When Fm-3m LiF(100) on R-3m RbPrSe2(10-11) is calculated with r2SCAN+rVV10 with HSE06 band edges (remark: 4f levels left out), the VBM of LiF relative to RbPrSe2 is -4.21 eV and the CBM of LiF relative to RbPrSe2 is 5.12 eV. We ran r2SCAN+rVV10 with HSE06 band edges on the ε-GaSe (0001)/orthorhombic MoO3 (100) interface and found that its VBM of GaSe relative to MoO3 is 2.89 eV and its CBM of GaSe relative to MoO3 is 1.46 eV. When Pnma CaZrO3(010) on C2/c Y2MoO6(100) is calculated with r2SCAN+rVV10, the W_sep is 1.76 J/m2, the shortest distance across the interface is 2.28 Å and the interface dipole (ID) is -0.390 eV. We ran r2SCAN+rVV10 with HSE06 band edges on the tetragonal LaOBr (001)/2H-AgAlO2 (10-10) interface and found that its VBM of LaOBr relative to AgAlO2 is -1.26 eV and its CBM of LaOBr relative to AgAlO2 is 0.884 eV.